When a (11-20) film of CF2Ho2 (~7 Å thick, outermost Ho replaced by Er) is calculated with PBEsol, the ionization potential is 2.95 eV.
When the (100) surface of tetragonal AgAlCd2Se4 (No. 121) (6.0 Å thick film) is calculated with r2SCAN+D3(BJ)-ATM, the ionization potential is 5.99 eV.
We ran PBEsol+D3(BJ) on the (010) surface of RbHS (P21/m) (20.2 Å film) and found that its ionization potential is 4.47 eV.
We ran HSEsol on the (010) surface of orthorhombic Ca2O4Zr (No. 55) (9.8 Å thick film) and found that its ionization potential is 5.98 eV.
We ran LDA on the (100) surface of Li2HgSiSe4 (I-42m) (5.7 Å film) and found that its ionization potential is 5.17 eV.
When the (0001) surface of rhombohedral trimagnesium dibismuthide (No. 167) (11.5 Å thick film) is calculated with PBEsol, the ionization potential is 5.13 eV.
We ran LDA on a sheet of monoclinic HfPtS3Se (No. 6) (2-layer-thick film) (remark: doubtful) and found that its ionization potential is 6.29 eV.
We ran r2SCAN on the (010) surface of monoclinic LiSe2TlZn (No. 12) (4.1 Å thick film) and found that its ionization potential is 5.28 eV.
When the (100) surface of orthorhombic K2O4PTl (No. 44) (11.3 Å thick film) is calculated with HISS, the ionization potential is 6.09 eV.
We ran r2SCAN+D3(BJ)-ATM on the (010) surface of orthorhombic Ca2O4V (No. 55) (4.6 Å thick film) and found that its ionization potential is 2.83 eV.
When the (001) surface of monoclinic Br4I2K2Te (No. 12) (6.4 Å thick film) is calculated with PBEsol, the ionization potential is 5.98 eV.
We ran r2SCAN-L on the (100) surface of monoclinic Br4CaTl2 (No. 12) (18.3 Å thick film) and found that its ionization potential is 6.22 eV.
We ran HSE06 on the (110) surface of tetragonal Pb3Se3SnTe (No. 99) (12.6 Å thick film) and found that its ionization potential is 4.16 eV.
When the (010) surface of monoclinic GaIn3PSb3 (No. 8) (8.8 Å thick film) is calculated with PBEsol, the ionization potential is 4.74 eV.
When the (001) surface of BaSO4 (Pnma) (10.7 Å film) is calculated with LDA, the ionization potential is 6.51 eV.
When the (100) surface of tetragonal As2In5PSb2 (No. 119) (6.6 Å thick film) is calculated with PBEsol, the ionization potential is 4.60 eV.
We ran HSE03+SOC on the (110) surface of tetragonal In2SSn (No. 122) (4.4 Å thick film) and found that its ionization potential is 4.95 eV.
We ran r2SCAN on the (110) surface of tetragonal GeIn2Te (No. 122) (4.5 Å thick film) and found that its ionization potential is 5.19 eV.
We ran LDA on the (111) surface of cubic CrH6Sc2 (No. 225) (3.7 Å thick film) and found that its ionization potential is 3.47 eV.
We ran PBEsol on the (100) surface of γ-tellurium(IV) oxide (8.6 Å thick film) and found that its ionization potential is 6.45 eV.
When the (010) surface of monoclinic Ag2CdS3SiTe (No. 8) (15.7 Å thick film) is calculated with r2SCAN, the ionization potential is 5.89 eV.
We ran r2SCAN on the (110) surface of monoclinic Pb3Se2Te (No. 10) (7.6 Å thick film) and found that its ionization potential is 5.03 eV.
We ran HISS on a sheet of orthorhombic SiAs2 (Pbam) (2 layers) and found that its ionization potential is 5.78 eV.
When a sheet of trigonal F2HfO6P2 (No. 164) (layer number N = 1) is calculated with HISS+SOC, the ionization potential is 9.99 eV.
When the (11-20) surface of trigonal Cl6CsMgTl (No. 149) (9.9 Å thick film) is calculated with HLE16, the ionization potential is 8.47 eV.
We ran HSE12 on the (100) surface of orthorhombic Hg2SeTe (No. 31) (4.5 Å thick film) and found that its ionization potential is 5.80 eV.
We ran HSE06 on the (100) surface of tetragonal O6ScTaZr (No. 102) (4.8 Å thick film) and found that its ionization potential is 8.82 eV.
When the (11-20) surface of rhombohedral CN4Y5 (No. 166) (6.9 Å thick film) is calculated with HSE06, the ionization potential is 3.07 eV.
We ran HSE06 on the (100) surface of cadmium metagermanate perovskite (10.6 Å thick film) and found that its ionization potential is 6.84 eV.
We ran r2SCAN on the (11-20) surface of rhombohedral CdPb2S5Sn2 (No. 166) (8.1 Å thick film) and found that its ionization potential is 4.74 eV.
When the (001) surface of monoclinic AlInTe3 (No. 14) (11.1 Å thick film) is calculated with HSE06, the ionization potential is 5.70 eV.
When the (010) surface of orthorhombic Al2As2GaP (No. 44) (17.8 Å thick film) is calculated with HSE06@PBE, the ionization potential is 5.66 eV.